VNaSi2O6 pyroxene (100) surface, terminated by half a layer of NaV, with O beneath
functional: r2SCAN+U
perpendicular relaxation of the outermost sodium atoms away from the slab's central plane: -0.09 angstrom
perpendicular relaxation of the outermost vanadium atoms away from the slab's central plane: -1.13 angstrom